Within HSE06, cotunnite-type CaF$_2$ is found to have a magnetization M of 0.00 μB per atom.
Within HSE06, the lithium iron nitride Li$_3$FeN$_2$ (space group No. 72) is found to have a magnetization M of 0.00 μB per atom.
Within r2SCAN, ZrNi2Zn (space group Fm-3m) is found to have a magnetization M of 0.00 μB per atom.
the Sm-Zr-Bi compound Sm$_3$ZrBi$_5$ (space group No. 193) was studied in r2SCAN (remark: 4f moments left out), where its magnetization M equals 0.00 μB per atom.
Within r2SCAN, Sr2CoGaO5 (space group Ima2) (remark: the magnetic order is undecided) is found to have a magnetization M of 0.00 μB per atom.
OS$_2$SrZn$_2$ (space group No. 31) was studied in PBE, where its magnetization M equals 0.00 μB per atom.
the potassium lanthanum osmium phosphide KLaOs$_4$P$_4$ (space group No. 65) was studied in r²SCAN+rVV10, where its magnetization M equals 0.00 μB per atom.
the titanium rhodium germanide TiRhGe (space group No. 62) was studied in r2SCAN, where its magnetization M equals 0.00 μB per atom.
MnAlSi (space group P4/nmm) was studied in PBE, where its magnetization M equals 0.55 μB per atom.
Li2CdAl2Te5 (space group P1) was studied in HSEsol, where its magnetization M equals 0.00 μB per atom.
Within r2SCAN, the lutetium niobium nitride LuNbN$_2$ (space group No. 194) is found to have a magnetization M of 0.00 μB per atom.
Within r2SCAN, CSi (space group No. 31) is found to have a magnetization M of 0.00 μB per atom.